According to HSE06 on r²SCAN geometries, an In atom (bonded to 6 O at 2.06 to 2.39 Å) in InGaZnO4 in the amorphous phase (defect-free, quenched sample 3) (remark: such values missed their lab check, which had only other elements; a learned potential made the glass) has a ¹¹⁵In quadrupolar coupling constant C_Q of -272 MHz.